Calculated properties

r2SCAN run on hexagonal Ti₅AgSb₃ in #193 finished: DOS(EF) (with SOC) = 0.59 per eV per atom
r²SCAN+rVV10 run on La3SnTe2 in Immm finished: DOS(EF) (with SOC) = 0.37 per eV per atom